We ran r²SCAN+U on Lu2VO5 (P21/m) and found that its computed E_g (direct) is 1.80 eV.